DFT results

crystal; method; remark; result
an adatom of Cs on free-standing monolayer 2H-WS2; HSE; "depends on the cell's size; not checked against measurements"; formation energy when neutral (from bcc Cs) -0.73 eV
Si on Te's site in free-standing monolayer 2H-MoTe2; rev-vdW-DF2; not checked against measurements; formation energy when neutral (from diamond-structure Si and solid Te) 1.44 eV
C on S's site beside C on S's site in the same plane in free-standing monolayer 2H-MoS2; r²SCAN+rVV10; "a lower bound, as the guest's own compounds aren't counted; not checked against measurements"; "formation energy when neutral (Mo-rich, with C from graphite) 4.95 eV; formation energy when neutral (S-rich, with C from graphite) 7.72 eV"
interstitial vanadium inside the layer in free-standing monolayer 2H-WSe2; rev-vdW-DF2; "the same atoms are lower as another defect; not checked against measurements"; formation energy when neutral (from bcc V) 3.40 eV
vanadium on Mo's site beside an adatom of H in free-standing monolayer 2H-MoSe2; r²SCAN+rVV10; "the same atoms are lower as another defect; not checked against measurements"; formation energy when neutral (from bcc V, H2 gas and bcc Mo) 0.66 eV